Simulation summary

| compound | space group | case | functional | formation energy [eV] |
|---|---|---|---|---|
| TiGeO4 | Cmmm | neutral Ti vacancy, Ti-rich | r2SCAN | 14.73 |
| Sc2Zr2N3 | C2/m | neutral N vacancy, N-rich | r2SCAN | 4.33 |
| rhombohedral Al<sub>4</sub>C<sub>3</sub> | R-3m | neutral Al vacancy, Al-rich growth conditions | r²SCAN+rVV10 | 4.20 |
| Ti<sub>2</sub>ZnN MAX phase | - | neutral Zn vacancy, Zn-rich growth conditions | r2SCAN | 2.31 |
| La<sub>2</sub>HfSe<sub>5</sub> | Pnma | neutral La vacancy, La-rich growth conditions | r2SCAN | 7.12 |
| DyTaN<sub>2</sub> | Pnma | neutral N vacancy, N-rich growth conditions | r2SCAN | 3.48 |
| Zn2InAsTe2 | P3m1 | neutral Te vacancy, Te-rich | r2SCAN | 3.22 |
| FeCo3 | Fm-3m | neutral Co vacancy, Co-rich | r2SCAN | 1.56 |
| Zn<sub>3</sub>SeS<sub>2</sub> | Cc | neutral Zn vacancy, Zn-rich growth conditions | r2SCAN | 4.11 |
| tetragonal TbPO<sub>4</sub> | - | neutral Tb vacancy, Tb-rich growth conditions | r2SCAN | 17.08 |
| Mg2CdSe3 | Cc | neutral Se vacancy, Se-rich | r2SCAN | 3.48 |
| Zn<sub>2</sub>SiSe<sub>4</sub> | I-4 | neutral Zn vacancy, Zn-rich growth conditions | r2SCAN | 2.99 |
| Ni2Mn3O8 | C2/m | neutral Ni vacancy, Ni-rich | r²SCAN+U | 5.03 |
| ScRh<sub>2</sub>Si | Cmcm | neutral Rh vacancy, Rh-rich growth conditions | r2SCAN | 2.19 |
| AgGe<sub>2</sub>Te<sub>3</sub> | Immm | neutral Te vacancy, Te-rich growth conditions | r²SCAN+rVV10 | 1.28 |
| ZnMnO<sub>3</sub> | R3c | neutral O vacancy, O-rich growth conditions | r2SCAN | 2.87 |
| příbramite (CuSbSe2) | Pnma | neutral Sb vacancy, Sb-rich | r²SCAN+rVV10 | 1.24 |
| ZnIn<sub>4</sub>P<sub>4</sub>S | R3m | neutral S vacancy, S-rich growth conditions | r²SCAN+rVV10 | 2.98 |
| Y<sub>12</sub>Co<sub>5</sub>Bi | Immm | neutral Y vacancy, Y-rich growth conditions | r2SCAN | 2.24 |
| Tl2HgSnTe4 | I-42m | neutral Te vacancy, Te-rich | r²SCAN+rVV10 | 1.03 |
| ordered Hf<sub>0.5</sub>Ti<sub>0.5</sub>O<sub>2</sub> | P2<sub>1</sub>2<sub>1</sub>2 | neutral Hf vacancy, Hf-rich growth conditions | r2SCAN | 15.66 |
| TiNbN2 | Pmmn | neutral N vacancy, N-rich | r2SCAN | 2.93 |
| RbZnCl<sub>3</sub> | P2<sub>1</sub> | neutral Zn vacancy, Zn-rich growth conditions | r2SCAN | 4.66 |
| Mg3MnTe4 | P-4m2 | neutral Te vacancy, Te-rich | r²SCAN+rVV10 | 3.90 |